{"compound": "BaS(11-20) surface", "space_group": "#194", "system": "4.4 Å thick film", "method": "PBE", "ionization energy [eV]": 4.6, "lab value": "BaS (cubic, Fm-3m): ionisation energy = 4.9 eV (298 K, photoelectric threshold)"}
{"compound": "ordered Si0.5Ge0.5(11-20) surface", "space_group": "#166", "system": "d_slab = 7.9 Å, hydrogen termination", "method": "HSE06", "ionization energy [eV]": 5.0}
{"compound": "ordered GaP0.5As0.5", "space_group": "#156", "system": "As_i^× center, supercell of 36 atoms", "method": "PBEsol", "largest shift of a host atom [Å]": 1.236}
{"compound": "ZnCdS2", "space_group": "P-4m2", "method": "LDA", "volume [Å³/atom]": 21}
{"compound": "Sn2SiGe3(11-20) surface", "space_group": "#156", "system": "d_slab = 6.3 Å, hydrogen termination", "method": "LDA", "ionization energy [eV]": 4.6}
{"compound": "Cd3SSe2(100) surface", "space_group": "#119", "system": "8.6 Å thick film", "method": "r2SCAN", "ionization energy [eV]": 6.0}
{"compound": "ordered InTe0.5Se0.5", "space_group": "#8", "system": "two-dimensional (2D) nanosheet, thickness 1 layer", "method": "HSE06@PBE", "ionization energy [eV]": 6.0}
{"compound": "SnBiSbTe4", "system": "sheet", "method": "HSE03", "theoretical widest gap near the Fermi level [eV]": 0.796, "theoretical gap between filled and empty levels [eV]": 0.796}